* MgZn6S7 in R3m, As substituting for S (site 7 of 7), 1 in 21: r²SCAN+D4 theoretical widest gap near the Fermi level 1.533 eV
* (110)-oriented half-Heusler TiIrAs surface in F4̄3m, no. 216, 10.4 Å film: vdW-DF3-opt1 (remark: doubtful: it includes the strain energy of another functional's geometry) surface energy 1.99 J/m2
* ZrRuFeSn in F4̄3m, no. 216, neutral tin-site vacancy (VSn), 32-atom cell: PBEsol+DMFT largest lasting moment of a d shell in the paramagnet 0.913 μB, largest instantaneous moment of a d shell 1.922 μB
* (101̄0)-oriented FeCo₃Ni₈ surface in P3̄1m, no. 162, 7.4 Å film: HSEsol (remark: doubtful: the cells may be in different spin or electronic states, so their differences needn't come from the stated change) density of states within about 0.2 eV of the Fermi level 0.213 states/eV per atom, spin polarisation near the Fermi level -2.89 %, largest spin moment on one atom 3.378 μB
* (100)-oriented HfFeNiSi₂ surface in I4̄m2, no. 119, 7.4 Å film: r2SCAN (remark: doubtful) surface energy 2.36 J/m2
* HfZrSnN in P6̄m2, no. 187: HISS density of states within about 0.4 eV of the Fermi level 0.360 states/eV per atom
* Co5PdNi6 in Cmmm, (010) surface, 5.2 Å film: PBEsol surface energy 2.96 J/m2
* SrZr₂Pt₂ in I4/mmm, no. 139, neutral platinum-site vacancy (VPt), 25-atom cell: PBEsol density of states within about 0.4 eV of the Fermi level 0.723 states/eV per atom